## Ga2Al3InP4As2 (Cm, no. 8)
PBE+D3(BJ) results
remark: doubtful: it includes the strain energy of another functional's geometry
excess enthalpy over a mechanical mixture of Cm GaAl2P2As and Cm GaIn2P2As: 4.575 meV/atom

## PtNi2Al3 (010) surface (Cmmm, no. 65), film 12.3 angstroms in thickness
PET-OMat-S (machine-learned potential) results
specific surface energy: 1.54 J/m2